First-principles data

## Mg4IrAuIn2 (space group P-6m2)
DFT (PBEsol) results
remark: without LO-TO splitting
top zone-centre optical mode: 298 cm-1

## Rb2SnCl2I4 (space group C2/m)
DFT (PBEsol) results
remark: without LO-TO splitting
top zone-centre optical mode: 265 cm-1